Computed values

Formula & Space group & Method & Calculated energy gap [eV] \\
\hline
Ba2YAuO4 & P4/mmm & HSE06 & 3.01 \\